G0W0@r²SCAN, before the exciton gives Föppl-structure lithium peroxide a computed G₀W₀ quasiparticle gap (excitonic effects neglected) of 6.47 eV.
G0W0@r²SCAN, before the exciton gives Y<sub>2</sub>ZrMoO<sub>8</sub> [I-4, No. 82] a computed G₀W₀ quasiparticle gap (excitonic effects neglected) of 4.42 eV.
G0W0@r²SCAN, before the exciton predicts that Ba<sub>3</sub>In<sub>2</sub>O<sub>5</sub>Cl<sub>2</sub> [I4/mmm, No. 139] has a computed G₀W₀ quasiparticle gap (excitonic effects neglected) of 3.43 eV.
G0W0@r²SCAN, before the exciton gives Mg<sub>3</sub>WN<sub>4</sub> [Pmn2<sub>1</sub>, No. 31] a computed G₀W₀ quasiparticle gap (excitonic effects neglected) of 5.26 eV.
G0W0@r²SCAN, before the exciton predicts that GaOF [Pnma, No. 62] has a computed G₀W₀ quasiparticle gap (excitonic effects neglected) of 5.92 eV.
G0W0@r²SCAN, before the exciton gives C18H5BO2NSClF10 [P-1] a computed G₀W₀ quasiparticle gap (excitonic effects neglected) of 6.27 eV.
G0W0@r²SCAN, before the exciton gives orthorhombic CaGe<sub>2</sub>O<sub>5</sub> a computed G₀W₀ quasiparticle gap (excitonic effects neglected) of 5.72 eV.
G0W0@r²SCAN, before the exciton gives C7H7N2SBr [C2/c] a computed G₀W₀ quasiparticle gap (excitonic effects neglected) of 5.68 eV.
G0W0@r²SCAN, before the exciton predicts that Zn<sub>3</sub>Al<sub>2</sub>S<sub>6</sub> [R3, No. 146] has a computed G₀W₀ quasiparticle gap (excitonic effects neglected) of 4.20 eV.
G0W0@r²SCAN, before the exciton predicts that Cs<sub>2</sub>Hg<sub>3</sub>I<sub>8</sub> [Cm, No. 8] has a computed G₀W₀ quasiparticle gap (excitonic effects neglected) of 3.47 eV.
G0W0@r²SCAN, before the exciton predicts that alpha-aluminum orthophosphate has a computed G₀W₀ quasiparticle gap (excitonic effects neglected) of 9.70 eV.
G0W0@r²SCAN, before the exciton predicts that SnGeO<sub>4</sub> [Cmmm, No. 65] has a computed G₀W₀ quasiparticle gap (excitonic effects neglected) of 3.50 eV.
G0W0@r²SCAN, before the exciton gives SrAlSiN3 [P21] a computed G₀W₀ quasiparticle gap (excitonic effects neglected) of 5.36 eV.
G0W0@r²SCAN, before the exciton gives Hf<sub>3</sub>ZrO<sub>8</sub> [P1, No. 1] a computed G₀W₀ quasiparticle gap (excitonic effects neglected) of 6.23 eV.
G0W0@r²SCAN, before the exciton predicts that rubidium indium molybdate (RbInMo<sub>2</sub>O<sub>8</sub>) [P-3m1, No. 164] has a computed G₀W₀ quasiparticle gap (excitonic effects neglected) of 6.94 eV.
G0W0@r²SCAN, before the exciton predicts that Sr2TeF2 [P-3m1] has a computed G₀W₀ quasiparticle gap (excitonic effects neglected) of 3.56 eV.
G0W0@r²SCAN, before the exciton predicts that Hf<sub>7</sub>ZrO<sub>16</sub> [P1, No. 1] has a computed G₀W₀ quasiparticle gap (excitonic effects neglected) of 6.38 eV.
G0W0@r²SCAN, before the exciton gives C<sub>12</sub>H<sub>7</sub>O<sub>3</sub>F [P-1, No. 2] a computed G₀W₀ quasiparticle gap (excitonic effects neglected) of 5.15 eV.
G0W0@r²SCAN, before the exciton predicts that TlHgSbTe3 [Cmc21] has a computed G₀W₀ quasiparticle gap (excitonic effects neglected) of 0.67 eV.
G0W0@r²SCAN, before the exciton predicts that double perovskite barium magnesium tungstate [Fm-3m, No. 225] has a computed G₀W₀ quasiparticle gap (excitonic effects neglected) of 4.77 eV.
G0W0@r²SCAN, before the exciton gives LiSnSe<sub>2</sub> [Cm, No. 8] a computed G₀W₀ quasiparticle gap (excitonic effects neglected) of 2.42 eV.
G0W0@r²SCAN, before the exciton gives Mg<sub>2</sub>GaSbN<sub>4</sub> [Pmn2<sub>1</sub>, No. 31] a computed G₀W₀ quasiparticle gap (excitonic effects neglected) of 3.01 eV.
G0W0@r²SCAN, before the exciton predicts that Al4HfO8 [C2/m] has a computed G₀W₀ quasiparticle gap (excitonic effects neglected) of 6.85 eV.
G0W0@r²SCAN, before the exciton gives Bi<sub>2</sub>Mg<sub>4</sub>O<sub>9</sub> [P-3c1, No. 165] a computed G₀W₀ quasiparticle gap (excitonic effects neglected) of 3.58 eV.